r2SCAN+U gives VAlO$_{3}$ (P2$_{1}$/m) (temp. 300 K) a κ$_{L}$ along a in a single 100 nm grain of 12 W/m-K, a κ$_{L}$ along b in a single 100 nm grain of 20 W/m-K and a single-grain lattice thermal conductivity κ$_{l}$ (c axis, 100 nm grain) of 11 W/m-K.
HSE06 predicts that K$_{2}$FeF$_{5}$·H$_{2}$O (C2/c) has an electronic part of the relative permittivity (ε$_{el}$) of 2.05, a refraction index of 1.43, a birefringence Δn of 0.030, a reflectance in the transparent region below the gap of 0.032 and an electronic polarizability of 9.25 Å³ per formula unit.